- BaSrAu3 (Amm2), under an applied pressure of 2 GPa: PBEsol average volume per atom 26.7 Å^3/atom
- CaRuFeGe2 (I-4m2): MS-B86bl N(E) within ~0.2 eV of E_F 0.388 states/eV per atom, degree of spin polarisation around E_F -16.42 %, largest single-site spin moment (m_max) 2.358 μB
- Cd4ScAlO7 (P63/mmc), using the Zn4ScAlO7 cell parameters: r2SCAN calculated E_gap 1.13 eV
- IrNiFe2Ag3 (Cm): HSE12 total magnetic moment per atom 1.21 Bohr magnetons per atom
- Co4RuNi (P-6m2): PET-OMat-S (machine-learned potential) average volume per atom 11.5 Å^3/atom
- Pd3Al (Pm-3m), using the Pd3Sn cell parameters: r2SCAN second-order elastic constant C44 54.69 GPa, Poisson's ratio from the Hill-averaged bulk and shear moduli 0.345, polycrystalline longitudinal elastic wave velocity v_l 4.128 km s⁻¹, S-wave velocity of the polycrystalline material 2.010 km s⁻¹, θ_D from the mean sound velocity 266.3 K
- CaMg2Hf9N3 (P-3m1): PBEsol formation enthalpy -0.63 eV atom⁻¹
- SrAl2O4 (Ama2): PBEsol formation enthalpy -3.03 eV atom⁻¹; vs measured: SrAl2O4 (SOL-A): formation enthalpy = -559.4 kcal/mol (298 K)
- Ta6FeAl2 (P-62m): SOGGA formation enthalpy -0.16 eV atom⁻¹
- nickel tantalate (Cmmm): rMS-RPBEl (remark: not the ground state; doubtful: it includes the strain energy of another functional's geometry) formation enthalpy -2.17 eV atom⁻¹
- Mg5Ag3 (Cmmm): r2SCAN ρ 4.930 g/cc, average nearest-neighbor distance ⟨d_NN⟩ 2.860 angstrom, lattice parameter a 6.743 angstrom, b-axis lattice constant 9.450 angstrom, length of lattice vector c 4.706 angstrom, mean radius of the first coordination shell around the silver site 2.937 angstrom
- HgZn3S3Te (P3m1): Stillinger-Weber (force field) softest optical mode frequency at q = 0 (negative if unstable) 49.34 1/cm
- monoclinic copper(II) oxide: PBEsol (remark: doubtful: it relaxed to a cell whose proportions differ from the given one's by over 8%) formation enthalpy -0.65 eV atom⁻¹; vs measured: formation enthalpy = -157.3 kJ/mol (monoclinic)
- Mg2AsBiO6 (R3): mBJ harmonic average of the effective mass of holes over crystal directions 2.689 m₀
- Sr4Al5Si (Amm2): HSE06 N(E) within ~0.2 eV of E_F 0.319 states/eV per atom
- zirconium(IV) sulfide (P63mc), +0.5% (0001) biaxial strain: MACE-MPA-0+D3(BJ) (machine-learned potential) E_strain 0.593 meV atom⁻¹, mean biaxial stress (tension positive) 0.836 GPa
- Zr2VN3 (Immm), uniaxial [100] strain of -0.5%: PBEsol total magnetic moment per atom 0.19 Bohr magnetons per atom
- Cu5SnSi (P4/mmm): PBEsol+D3 (remark: doubtful: it includes the strain energy of another functional's geometry) formation enthalpy -0.01 eV atom⁻¹
- WTiSi2C4 (P3m1), P3m1 order with 10% unlike pairs: r2SCAN ρ 5.991 g/cc, average nearest-neighbor distance ⟨d_NN⟩ 1.932 angstrom, lattice parameter a 3.147 angstrom, length of lattice vector c 21.71 angstrom
- CePt4In (F-43m), -2% (001) biaxial strain: PET-OMat-S (machine-learned potential) average volume per atom 18.5 Å^3/atom
- LiVTe2 (P63/mmc), on the lattice of LiNbTe2: optB88-vdW calculated lowest direct bandgap 0.404 eV
- KUCuS3 (Cmcm): HSE06 total magnetic moment per atom 0.33 Bohr magnetons per atom
- CoIr3 (Pm-3m), +1.2% biaxial strain in the (001) plane: vdW-DF-C09 average volume per atom 13.4 Å^3/atom
- Mg4SSe2Te (C222), uniaxial [001] strain of +1.6%: revTPSS calculated E_gap 2.55 eV